Relaxed structures from a DFT study of N on O's site near the interface of Al2O3 on GaN(0001)

They can include metastable forms and reference structures, such as a clean host or a free molecule. Learned potentials proposed many of the starting structures, and made any amorphous part.

A periodic cell (Al52Ga75H4N76O78, charge +1), relaxed in HSE06:
285
Lattice="11.4785 0 0 -0.4415 11.47 0 -0.3313 -0.3754 23.6772" pbc="T T T"
N 2.553 3.986 0.056
N 7.887 5.476 0.068
N 6.982 8.564 0.141
N 0.803 10.029 0.111
N 6.55 0.167 0.232
N 0.347 1.661 0.238
N 8.756 2.444 0.158
N 10.98 4.741 0.174
N 4.766 6.279 0.165
N 3.921 9.366 0.178
N 1.7 7.037 0.279
N 10.053 7.789 0.336
N 9.183 10.876 0.318
Ga 5.154 1.463 0.657
Ga 2.157 2.184 0.717
Ga 7.369 3.723 0.706
Ga 4.324 4.476 0.747
Ga 10.497 2.97 0.816
Ga 1.254 5.217 0.823
Ga 9.597 5.967 0.846
Ga 6.579 6.753 0.771
Ga 3.492 7.575 0.825
Ga 5.682 9.823 0.831
Ga 2.551 10.612 0.756
Ga 10.995 11.314 0.845
Ga 8.312 0.711 0.873
Ga 0.348 8.311 0.886
Ga 8.703 9.067 0.902
N 5.182 1.433 2.649
N 2.119 2.195 2.684
N 7.394 3.716 2.689
N 4.312 4.485 2.705
N 6.537 6.781 2.729
N 2.547 10.613 2.715
N 8.289 0.678 2.793
N 10.506 2.953 2.756
N 1.239 5.245 2.759
N 9.616 5.993 2.784
N 3.442 7.556 2.758
N 0.356 8.305 2.807
N 8.726 9.076 2.821
N 5.651 9.845 2.763
N 10.96 11.357 2.777
Ga 3.435 0.926 3.348
Ga 5.635 3.203 3.333
Ga 6.504 0.177 3.369
Ga 0.362 1.682 3.38
Ga 8.725 2.47 3.387
Ga 2.559 3.963 3.373
Ga 10.95 4.732 3.407
Ga 7.837 5.488 3.375
Ga 4.769 6.267 3.358
Ga 1.683 7.026 3.41
Ga 10.056 7.786 3.412
Ga 6.957 8.56 3.413
Ga 3.874 9.348 3.379
Ga 0.803 10.093 3.417
Ga 9.179 10.869 3.415
N 6.507 0.173 5.316
N 3.42 0.924 5.305
N 0.344 1.681 5.332
N 8.727 2.46 5.338
N 5.633 3.212 5.292
N 2.538 3.971 5.328
N 7.835 5.506 5.323
N 4.753 6.279 5.311
N 3.862 9.343 5.327
N 10.938 4.737 5.354
N 1.663 7.027 5.352
N 10.052 7.795 5.356
N 6.955 8.578 5.352
N 0.781 10.09 5.354
N 9.173 10.87 5.358
Ga 4.312 4.49 5.931
Ga 8.275 0.67 5.966
Ga 5.179 1.438 5.95
Ga 2.101 2.188 5.978
Ga 10.498 2.95 5.98
Ga 7.391 3.726 5.958
Ga 1.22 5.247 5.991
Ga 9.599 6.01 5.97
Ga 6.518 6.788 5.957
Ga 3.429 7.555 5.957
Ga 0.339 8.305 5.988
Ga 8.732 9.08 5.979
Ga 5.626 9.863 5.963
Ga 2.541 10.616 5.973
Ga 10.943 11.37 5.989
N -0.091 -0.111 7.94
N 8.27 0.663 7.918
N 5.161 1.445 7.896
N 2.084 2.188 7.94
N 10.495 2.942 7.937
N 7.386 3.732 7.91
N 4.302 4.504 7.875
N 9.584 6.011 7.918
N 6.517 6.811 7.902
N 3.413 7.564 7.907
N 0.333 8.299 7.939
N 8.74 9.082 7.926
N 5.614 9.881 7.91
N 2.521 10.616 7.918
N 1.2 5.25 7.958
Ga 8.713 2.446 8.534
Ga 5.61 3.223 8.517
Ga 2.556 3.974 8.528
Ga 4.749 6.291 8.497
Ga 6.952 8.615 8.518
Ga 3.849 9.356 8.54
Ga 6.491 0.199 8.564
Ga 3.415 0.912 8.569
Ga 0.324 1.656 8.601
Ga 10.886 4.739 8.563
Ga 7.816 5.523 8.55
Ga 1.661 7.045 8.57
Ga 10.047 7.782 8.567
Ga 0.777 10.072 8.597
Ga 9.175 10.873 8.56
N 4.75 6.313 10.427
N 6.454 0.261 10.518
N 3.389 0.902 10.524
N 8.706 2.457 10.473
N 5.592 3.244 10.456
N 2.575 3.974 10.486
N 10.846 4.74 10.538
N 7.771 5.534 10.514
N 10.043 7.756 10.519
N 6.95 8.676 10.454
N 3.831 9.372 10.481
N 9.191 10.886 10.503
N 0.306 1.624 10.594
N 1.675 7.017 10.558
N 0.785 10.008 10.557
Ga 7.359 3.718 11.044
Ga 1.193 5.206 10.987
Ga 2.097 2.189 11.099
Ga 10.442 2.924 11.111
Ga 4.342 4.553 11.078
Ga 6.477 6.881 11.067
Ga 3.462 7.591 11.079
Ga 8.745 9.113 11.056
Ga 5.594 9.939 11.085
Ga 8.259 0.669 11.162
Ga 5.103 1.518 11.191
Ga 9.503 6.025 11.22
Ga 0.314 8.23 11.229
Ga 2.513 10.597 11.209
Ga -0.535 11.253 11.257
H 8.314 0.607 12.696
O 1.051 4.979 12.826
O 6.507 7.422 12.839
O 1.877 2.374 12.93
O 7.279 3.362 12.873
O 4.731 4.77 12.947
O 3.85 7.554 12.892
O 9.022 8.978 12.889
O 5.255 10.076 12.897
O 4.682 1.966 13.008
O -0.277 10.631 13.043
O 10.389 3 13.063
O 8.957 6.157 13.073
O 0.194 7.815 13.126
O 2.499 10.816 13.095
Al 8.072 7.708 13.62
Al 0.588 3.444 13.655
Al 5.602 3.323 13.783
Al 5.234 8.47 13.804
Al 8.708 2.928 13.877
Al 4.038 6.113 13.889
Al 0.835 6.353 13.904
Al 10.53 9.185 14.008
Al 4.081 10.994 14.016
Al 2.99 2.316 14.344
Al 1.063 11.058 14.276
O 8.618 1.342 14.692
O 2.435 6.168 14.717
Al 9.342 5.751 14.78
O -0.327 5.394 14.885
O 6.931 8.662 14.854
O 0.37 0.811 14.996
O 9.578 7.648 15.002
O 4.253 9.493 15.013
O 5.564 0.521 15.067
O 4.17 3.505 15.063
O 5.041 6.89 15.087
O 3.134 0.698 15.172
O 6.698 3.028 15.241
O 1.445 3.126 15.188
O 8.969 4.08 15.153
O 0.617 9.544 15.237
O 9.412 10.269 15.192
Al 10.122 0.537 15.281
Al 7.043 1.236 15.613
O 7.559 6.016 15.708
Al 7.907 9.729 15.906
Al 6.459 7.361 16.113
Al 7.491 4.276 16.306
Al 0.61 2.075 16.407
Al 2.526 6.524 16.442
Al 4.524 0.902 16.554
O 7.291 11.18 16.587
O 10.3 1.633 16.659
Al -0.142 5.26 16.664
Al 4.099 9.222 16.7
Al 4.337 3.927 16.775
O 0.802 6.749 16.801
Al 9.515 7.683 16.779
O 2.683 8.221 16.814
Al 0.913 8.776 16.828
O 9.762 5.976 17.106
O 7.961 8.396 17.096
O 6.211 1.52 17.256
O 0.187 3.709 17.419
O 5.933 4.534 17.385
O 3.23 5.233 17.413
O 5.36 8.108 17.376
O 3.849 2.362 17.465
O 10.677 8.794 17.493
O 4.016 10.809 17.53
O 1.384 1.18 17.655
O 8.568 3.861 17.778
Al 9.573 2.453 17.996
Al 7.22 0.454 18.116
O 1.466 9.732 18.378
Al 1.722 -0.029 18.746
O 8.659 1.125 18.805
Al 9.105 5.401 18.766
Al 5.127 7.738 19.1
Al 3.535 2.393 19.233
Al 5.964 4.688 19.2
Al 10.141 8.868 19.184
Al 0.402 3.543 19.3
O 6.014 10.844 19.282
O 10.691 2.246 19.378
O 2.229 3.658 19.352
O 10.786 4.988 19.419
Al 2.971 5.355 19.363
O 4.703 6.047 19.413
O 9.636 7.171 19.359
O 3.762 8.855 19.431
Al 4.164 10.676 19.41
O 3.278 0.572 19.536
O 1.692 6.646 19.471
O 9.001 10.202 19.476
O 7.582 5.204 19.745
Al 1.941 8.466 19.658
Al 10.107 0.597 19.826
O 4.991 3.293 19.758
O 6.588 8.198 19.916
Al 7.291 9.774 19.863
O 0.437 -0.006 20.014
Al -0.137 6.614 19.961
O 0.127 8.476 20.115
N 1.171 -0.183 21.34
O 0.576 3.653 21.276
O 3.098 5.143 21.282
O 3.909 10.681 21.298
O 6.798 2.072 21.388
O 3.413 2.279 21.406
O 9.428 0.666 21.48
O 2.044 8.674 21.473
Al 5.344 2.969 21.637
O 9.01 3.843 21.607
O 5.848 4.803 21.588
O 7.336 9.801 21.628
Al 2.995 0.467 21.657
Al 7.635 5.124 21.706
O 10.837 6.256 21.661
O 4.865 7.684 21.698
Al 2.261 3.656 21.845
O 8.014 6.909 21.763
O 10.03 9.169 21.808
Al 6.675 8.115 21.881
Al 0.423 9.519 21.859
Al 8.396 2.132 21.967
Al 10.654 4.463 21.99
Al 4.514 5.927 21.988
Al 3.669 9.036 22.005
Al 9.629 7.453 22.193
Al 8.857 10.479 22.186
H 6.274 -0.23 22.892
H 0.036 1.196 22.897
H 1.345 6.689 22.94
N 3.071 0.505 23.628
N 5.267 2.857 23.647

A periodic cell (Al52Ga75H4N76O78, net moment 1 μB), relaxed in HSE06:
285
Lattice="11.4785 0 0 -0.4415 11.47 0 -0.3313 -0.3754 23.6772" pbc="T T T"
N 3.431 0.902 0.009
N 7.856 5.497 0.048
N 8.74 2.457 0.124
N 2.523 4.009 0.072
N 10.951 4.781 0.127
N 0.782 10.07 0.068
N 6.535 0.176 0.245
N 0.336 1.685 0.206
N 4.74 6.272 0.179
N 6.952 8.558 0.157
N 3.892 9.369 0.183
N 1.674 7.062 0.264
N 10.032 7.825 0.305
N 9.149 10.892 0.283
Ga 5.165 1.493 0.698
Ga 2.156 2.205 0.714
Ga 7.352 3.74 0.684
Ga 2.535 10.631 0.748
Ga 10.474 3.008 0.782
Ga 4.308 4.471 0.753
Ga 1.222 5.24 0.804
Ga 9.57 5.996 0.81
Ga 6.551 6.752 0.776
Ga 3.471 7.579 0.824
Ga 5.657 9.831 0.829
Ga 10.959 11.333 0.808
Ga 8.297 0.73 0.86
Ga 0.328 8.346 0.855
Ga 8.676 9.086 0.888
N 5.184 1.446 2.681
N 2.107 2.207 2.682
N 10.497 2.974 2.73
N 7.392 3.731 2.683
N 4.301 4.493 2.717
N 1.223 5.263 2.747
N 6.526 6.789 2.736
N 2.534 10.625 2.714
N 10.947 11.376 2.748
N 8.284 0.693 2.785
N 9.607 6.014 2.759
N 3.43 7.567 2.76
N 0.345 8.328 2.784
N 8.716 9.093 2.811
N 5.64 9.857 2.765
Ga 3.427 0.939 3.347
Ga 5.636 3.221 3.34
Ga 6.504 0.186 3.375
Ga 0.349 1.698 3.365
Ga 8.721 2.486 3.377
Ga 2.544 3.979 3.367
Ga 10.938 4.751 3.393
Ga 7.835 5.5 3.366
Ga 4.757 6.276 3.36
Ga 1.668 7.043 3.4
Ga 10.048 7.802 3.397
Ga 6.949 8.571 3.408
Ga 3.862 9.36 3.377
Ga 0.79 10.112 3.407
Ga 9.173 10.885 3.405
N 6.513 0.181 5.322
N 3.418 0.936 5.306
N 0.342 1.692 5.322
N 8.734 2.47 5.332
N 5.638 3.226 5.3
N 2.535 3.984 5.324
N 10.937 4.749 5.345
N 7.842 5.516 5.317
N 4.754 6.291 5.313
N 1.659 7.041 5.346
N 10.054 7.807 5.346
N 6.96 8.588 5.35
N 3.861 9.357 5.327
N 0.778 10.105 5.349
N 9.178 10.881 5.351
Ga 5.181 1.448 5.95
Ga 4.311 4.501 5.929
Ga 11.385 -0.086 5.994
Ga 8.283 0.681 5.968
Ga 2.099 2.2 5.976
Ga 10.503 2.962 5.981
Ga 7.401 3.738 5.957
Ga 1.219 5.26 5.99
Ga 9.604 6.023 5.97
Ga 6.525 6.796 5.953
Ga 3.427 7.567 5.953
Ga 0.338 8.32 5.989
Ga 8.738 9.091 5.979
Ga 5.629 9.87 5.963
Ga 2.538 10.629 5.976
N -0.082 -0.098 7.948
N 8.287 0.67 7.919
N 5.169 1.451 7.895
N 2.091 2.199 7.936
N 10.513 2.952 7.939
N 7.407 3.74 7.906
N 4.309 4.512 7.872
N 9.601 6.02 7.919
N 6.536 6.815 7.897
N 3.421 7.573 7.901
N 0.341 8.311 7.942
N 8.758 9.091 7.927
N 5.627 9.883 7.909
N 2.526 10.627 7.922
N 1.211 5.26 7.959
Ga 8.732 2.453 8.54
Ga 5.628 3.233 8.505
Ga 2.566 3.979 8.536
Ga 4.764 6.301 8.488
Ga 6.971 8.618 8.519
Ga 3.858 9.364 8.537
Ga 6.505 0.205 8.559
Ga 3.418 0.928 8.579
Ga 0.34 1.667 8.623
Ga 10.898 4.748 8.578
Ga 7.837 5.529 8.56
Ga 1.672 7.056 8.573
Ga 10.059 7.788 8.585
Ga 0.783 10.082 8.612
Ga 9.188 10.879 8.581
N 5.624 3.253 10.433
N 4.779 6.323 10.41
N 6.478 0.258 10.508
N 3.393 0.922 10.532
N 8.737 2.459 10.476
N 2.597 3.979 10.494
N 7.807 5.535 10.523
N 10.062 7.754 10.536
N 6.981 8.672 10.451
N 3.848 9.378 10.475
N 9.211 10.887 10.527
N 0.335 1.633 10.615
N 10.87 4.746 10.551
N 1.695 7.03 10.556
N 0.795 10.017 10.575
Ga 7.386 3.719 11.046
Ga 1.22 5.216 10.996
Ga 10.472 2.931 11.14
Ga 4.372 4.56 11.063
Ga 6.507 6.875 11.073
Ga 3.488 7.591 11.079
Ga 8.767 9.111 11.094
Ga 5.622 9.93 11.062
Ga 8.276 0.676 11.17
Ga 5.13 1.526 11.172
Ga 2.114 2.212 11.173
Ga 0.332 8.234 11.247
Ga 2.531 10.609 11.205
Ga 9.53 6.023 11.273
Ga -0.515 11.269 11.297
H 8.32 0.638 12.709
O 1.097 5.024 12.826
O 6.588 7.397 12.837
O 7.311 3.354 12.867
O 4.786 4.789 12.905
O 3.899 7.524 12.877
O 9.075 8.965 12.922
O 5.319 10.021 12.874
O 4.741 1.964 12.951
O 1.843 2.444 13.003
O 10.405 3.006 13.079
O 9.039 6.139 13.135
O 0.22 7.84 13.147
O -0.249 10.706 13.096
O 2.546 10.819 13.087
Al 5.607 3.317 13.742
Al 8.146 7.676 13.668
Al 0.539 3.573 13.77
Al 5.301 8.412 13.8
Al 8.73 2.911 13.881
Al 4.057 6.085 13.895
Al 0.848 6.376 13.924
Al 4.146 10.919 13.953
Al 10.569 9.201 14.07
Al 1.129 11.098 14.316
Al 2.901 2.37 14.447
O 8.671 1.342 14.748
O 2.451 6.192 14.724
O -0.266 5.25 14.837
O 6.966 8.637 14.847
Al 9.356 5.749 14.915
O 5.561 0.486 14.997
O 4.135 3.595 14.979
O 4.266 9.442 14.971
O 5.08 6.875 15.066
O 9.617 7.638 15.103
O 3.097 0.721 15.181
O 0.455 0.756 15.206
O 6.661 2.987 15.218
O 8.96 4.044 15.162
O 0.693 9.564 15.218
O 9.451 10.271 15.213
O 1.409 3.119 15.302
Al 10.174 0.526 15.369
Al 7.043 1.186 15.581
O 7.533 5.969 15.68
Al 7.972 9.653 15.921
Al 6.498 7.345 16.125
Al 7.457 4.242 16.273
Al 4.525 0.854 16.489
Al 2.479 6.521 16.458
O 7.267 11.102 16.546
Al 0.669 2.031 16.611
Al -0.106 5.165 16.634
Al 4.332 3.969 16.705
Al 4.096 9.186 16.658
O 10.352 1.565 16.785
O 0.765 6.676 16.784
O 2.65 8.221 16.826
Al 0.945 8.918 16.847
O 9.759 5.836 16.951
Al 9.569 7.61 17.036
O 7.945 8.305 17.084
O 6.169 1.449 17.197
O 3.831 2.376 17.268
O 5.907 4.532 17.353
O 3.198 5.217 17.391
O 5.335 8.073 17.359
O 10.722 8.89 17.427
O 0.138 3.66 17.487
O 4.008 10.77 17.458
O 8.503 3.84 17.759
Al 9.519 2.459 18.012
Al 7.142 0.353 18.061
O 1.53 1.427 18.096
O 1.511 9.802 18.42
O 8.5 1.17 18.732
Al 9.057 5.359 18.701
Al 3.315 2.325 18.956
O 9.653 7.181 18.995
Al 1.549 -0.032 19.116
Al 5.053 7.697 19.068
Al 10.296 9.364 19.087
Al 5.881 4.648 19.177
O -0.639 11.079 19.223
O 5.922 10.793 19.255
Al 0.326 3.489 19.354
O 2.159 3.681 19.382
Al 2.914 5.338 19.372
O 4.632 6.023 19.399
O 1.637 6.651 19.43
O 3.729 8.835 19.439
O 8.702 10.125 19.409
Al 4.104 10.671 19.359
O 10.554 2.233 19.457
O 10.703 4.96 19.451
O 3.437 0.615 19.551
Al 1.91 8.461 19.637
Al 9.865 0.529 19.679
O 4.82 3.282 19.671
O 7.522 5.191 19.709
Al -0.24 6.673 19.823
Al 7.122 9.683 19.875
O 6.479 8.104 19.95
O 0.069 8.497 20.076
N 1.587 -0.32 21.096
O 0.532 3.624 21.304
O 3.031 5.166 21.303
O 3.957 10.64 21.334
O 9.333 0.643 21.413
O 6.736 2.104 21.358
O 5.789 4.787 21.549
O 2.014 8.648 21.461
O 3.425 2.306 21.562
Al 5.245 2.96 21.556
O 8.957 3.859 21.591
O 10.76 6.316 21.564
O 7.233 9.761 21.645
Al 3.187 0.5 21.729
Al 7.588 5.127 21.653
O 7.997 6.917 21.733
O 4.811 7.651 21.748
Al 2.234 3.657 21.848
O 10.011 9.244 21.778
Al 0.431 9.534 21.804
Al 8.345 2.142 21.919
Al 10.604 4.514 21.917
Al 6.614 8.074 21.897
Al 4.465 5.907 21.998
Al 3.641 9.013 22.003
Al 8.759 10.479 22.139
Al 9.601 7.513 22.16
H 6.237 -0.225 22.904
H -0.027 1.3 22.865
H 1.337 6.713 22.923
N 5.261 2.87 23.666

A periodic cell (Al52Ga75H4N76O78, charge -1), relaxed in HSE06:
285
Lattice="11.4785 0 0 -0.4415 11.47 0 -0.3313 -0.3754 23.6772" pbc="T T T"
N 3.447 0.9 0.011
N 7.865 5.498 0.049
N 8.747 2.457 0.123
N 2.531 4.01 0.089
N 10.961 4.784 0.138
N 0.793 10.075 0.07
N 0.346 1.679 0.194
N 4.748 6.269 0.18
N 6.96 8.555 0.161
N 3.9 9.369 0.191
N 6.542 0.177 0.252
N 1.681 7.063 0.27
N 10.044 7.825 0.299
N 9.156 10.887 0.293
Ga 5.163 1.494 0.697
Ga 2.086 2.176 0.68
Ga 10.544 2.943 0.737
Ga 7.372 3.734 0.68
Ga 2.538 10.64 0.75
Ga 4.308 4.465 0.758
Ga 1.227 5.237 0.811
Ga 9.586 5.991 0.809
Ga 6.559 6.749 0.776
Ga 3.478 7.578 0.824
Ga 5.666 9.833 0.83
Ga 10.984 11.413 0.777
Ga 8.312 0.733 0.857
Ga 0.337 8.363 0.85
Ga 8.691 9.091 0.887
N 5.195 1.447 2.686
N 2.13 2.21 2.698
N 10.497 2.982 2.736
N 7.398 3.733 2.686
N 4.312 4.496 2.724
N 6.532 6.789 2.739
N 2.544 10.625 2.72
N 8.292 0.693 2.788
N 1.232 5.265 2.756
N 9.614 6.018 2.762
N 3.439 7.567 2.764
N 0.355 8.327 2.785
N 8.722 9.09 2.814
N 5.649 9.857 2.769
N 10.952 11.362 2.76
Ga 3.433 0.945 3.344
Ga 0.357 1.699 3.325
Ga 5.645 3.221 3.337
Ga 6.515 0.189 3.37
Ga 8.738 2.49 3.367
Ga 2.552 3.973 3.364
Ga 10.942 4.744 3.384
Ga 7.844 5.5 3.361
Ga 4.764 6.276 3.358
Ga 1.673 7.043 3.397
Ga 10.058 7.804 3.392
Ga 6.958 8.571 3.404
Ga 3.868 9.363 3.374
Ga 0.793 10.117 3.401
Ga 9.188 10.885 3.397
N 6.52 0.181 5.324
N 3.429 0.935 5.313
N 0.35 1.693 5.314
N 8.74 2.47 5.334
N 5.645 3.227 5.303
N 2.543 3.987 5.331
N 10.945 4.752 5.348
N 7.85 5.518 5.318
N 4.761 6.292 5.317
N 1.667 7.042 5.35
N 10.063 7.808 5.347
N 3.869 9.356 5.33
N 6.967 8.588 5.352
N 0.788 10.104 5.354
N 9.184 10.879 5.354
Ga 5.188 1.448 5.947
Ga 7.409 3.737 5.95
Ga 4.316 4.501 5.926
Ga 6.532 6.795 5.949
Ga -0.084 -0.08 5.982
Ga 8.291 0.682 5.959
Ga 2.102 2.2 5.964
Ga 10.514 2.96 5.968
Ga 1.226 5.26 5.987
Ga 9.614 6.023 5.964
Ga 3.434 7.568 5.951
Ga 0.347 8.322 5.985
Ga 8.747 9.092 5.973
Ga 5.636 9.87 5.958
Ga 2.547 10.63 5.973
N -0.072 -0.095 7.947
N 8.294 0.67 7.917
N 5.177 1.451 7.898
N 2.098 2.2 7.935
N 10.521 2.952 7.938
N 7.415 3.741 7.903
N 4.314 4.513 7.874
N 9.608 6.021 7.918
N 6.542 6.814 7.896
N 3.428 7.574 7.904
N 0.348 8.312 7.943
N 8.766 9.09 7.926
N 5.633 9.882 7.908
N 2.535 10.629 7.926
N 1.218 5.261 7.964
Ga 8.74 2.454 8.531
Ga 5.635 3.236 8.499
Ga 2.571 3.978 8.538
Ga 4.77 6.301 8.486
Ga 6.979 8.617 8.512
Ga 3.865 9.365 8.537
Ga 6.513 0.203 8.551
Ga 3.423 0.933 8.578
Ga 0.351 1.67 8.621
Ga 10.906 4.747 8.573
Ga 7.844 5.529 8.553
Ga 1.678 7.056 8.572
Ga 10.067 7.788 8.581
Ga 0.791 10.084 8.607
Ga 9.197 10.88 8.57
N 5.631 3.258 10.426
N 4.784 6.322 10.41
N 6.989 8.669 10.445
N 6.487 0.251 10.501
N 3.398 0.929 10.536
N 8.741 2.459 10.47
N 2.6 3.979 10.502
N 7.815 5.535 10.517
N 10.071 7.754 10.537
N 3.853 9.378 10.479
N 9.219 10.887 10.52
N 0.345 1.637 10.623
N 10.876 4.746 10.551
N 1.699 7.031 10.559
N 0.804 10.019 10.574
Ga 7.391 3.721 11.043
Ga 1.223 5.218 10.999
Ga 10.474 2.931 11.135
Ga 4.377 4.559 11.066
Ga 6.514 6.873 11.065
Ga 3.492 7.589 11.08
Ga 8.774 9.11 11.085
Ga 5.632 9.925 11.057
Ga 8.283 0.676 11.159
Ga 5.147 1.526 11.161
Ga 2.123 2.217 11.198
Ga 0.34 8.238 11.25
Ga 2.539 10.616 11.203
Ga 9.535 6.022 11.268
Ga -0.509 11.271 11.287
H 8.326 0.64 12.698
O 1.094 5.035 12.831
O 6.592 7.39 12.828
O 4.792 1.949 12.93
O 7.31 3.373 12.866
O 4.762 4.782 12.913
O 3.889 7.509 12.88
O 9.078 8.965 12.914
O 5.331 9.995 12.873
O 1.836 2.466 13.037
O 10.389 3.007 13.073
O 9.037 6.136 13.128
O -0.244 10.707 13.083
O 2.557 10.839 13.091
O 0.227 7.856 13.161
Al 5.596 3.312 13.739
Al 8.149 7.674 13.661
Al 0.503 3.595 13.782
Al 5.302 8.381 13.801
Al 8.716 2.903 13.875
Al 4.028 6.075 13.912
Al 0.832 6.379 13.938
Al 4.163 10.884 13.938
Al 10.57 9.209 14.063
Al 1.126 11.147 14.301
Al 2.834 2.409 14.526
O 8.639 1.33 14.734
O -0.293 5.232 14.819
O 2.427 6.208 14.752
O 6.966 8.624 14.842
Al 9.334 5.739 14.914
O 5.518 0.475 15
O 4.113 3.6 14.992
O 4.254 9.415 14.969
O 0.405 0.794 15.15
O 5.085 6.866 15.05
O 9.633 7.631 15.091
O 3.03 0.756 15.216
O 6.644 2.98 15.218
O 8.961 4.022 15.166
O 0.704 9.639 15.23
O 9.44 10.254 15.203
O 1.348 3.152 15.346
Al 10.135 0.511 15.352
Al 7.012 1.172 15.579
O 7.519 5.946 15.646
Al 7.965 9.638 15.927
Al 6.499 7.327 16.119
Al 7.457 4.225 16.282
Al 4.49 0.844 16.497
Al 2.415 6.497 16.504
O 7.248 11.089 16.535
Al 0.616 1.98 16.619
Al -0.165 5.065 16.626
Al 4.343 3.97 16.723
Al 4.065 9.157 16.659
O 10.315 1.466 16.806
O 2.573 8.225 16.832
O 9.721 5.82 16.926
O 0.742 6.493 16.884
Al 0.967 9.112 16.887
Al 9.607 7.6 17.021
O 7.961 8.273 17.066
O 6.145 1.428 17.192
O 3.822 2.377 17.279
O 5.319 8.052 17.346
O 5.921 4.527 17.364
O 3.233 5.227 17.401
O 10.759 8.889 17.417
O 3.976 10.751 17.444
O -0.016 3.555 17.494
O 8.503 3.825 17.76
Al 9.567 2.469 18.013
Al 7.144 0.354 18.06
O 1.496 1.401 18.081
O 1.536 9.868 18.471
O 8.493 1.187 18.719
Al 9.057 5.358 18.689
Al 3.331 2.336 18.979
O 9.673 7.198 18.967
Al 5.055 7.692 19.068
Al 10.266 9.327 19.09
Al 1.5 0.011 19.187
Al 5.891 4.652 19.197
O 5.899 10.799 19.246
O -0.674 11.044 19.201
O 2.143 3.681 19.329
Al 0.312 3.479 19.38
O 10.711 4.968 19.406
Al 2.924 5.328 19.382
O 4.643 6.021 19.411
O 3.726 8.825 19.414
O 8.665 10.106 19.356
Al 4.075 10.668 19.353
O 10.556 2.207 19.493
O 1.668 6.652 19.457
O 3.416 0.622 19.559
Al 1.913 8.461 19.647
Al 9.838 0.507 19.664
O 4.819 3.289 19.671
O 7.535 5.202 19.705
Al -0.217 6.667 19.803
O 6.474 8.11 19.949
Al 7.099 9.698 19.888
O 0.081 8.494 20.052
N 1.466 -0.149 21.178
O 0.55 3.672 21.285
O 3.049 5.14 21.302
O 3.947 10.635 21.319
O 9.28 0.617 21.382
O 6.746 2.128 21.355
O 5.803 4.792 21.541
O 10.758 6.311 21.542
O 2.014 8.691 21.456
H 0.767 0.492 21.568
O 3.427 2.309 21.556
Al 5.248 2.961 21.576
O 8.971 3.864 21.59
Al 3.166 0.489 21.729
Al 7.605 5.128 21.661
O 8.008 6.923 21.73
O 4.809 7.653 21.748
O 7.239 9.757 21.651
O 10.02 9.255 21.754
Al 0.454 9.603 21.812
Al 8.36 2.136 21.919
Al 2.234 3.65 21.885
Al 10.615 4.513 21.945
Al 6.621 8.072 21.902
Al 4.472 5.904 21.998
Al 3.642 9.02 22.013
Al 9.619 7.521 22.152
Al 8.767 10.485 22.155
H 6.246 -0.223 22.911
H 1.339 6.712 22.929
N 5.27 2.873 23.668
